Calculated properties

We ran HSE06@PBE on SnSi₄C₅ [Imm2, No. 44] and found that its calculated minimum direct energy gap is 1.840 eV. When a nanosheet of SnPt₂S₂Te₃Se (uniaxially strained by +2.4% along a shortest lattice vector) is calculated with r²SCAN (remark: doubtful), the IP is 5.6 eV.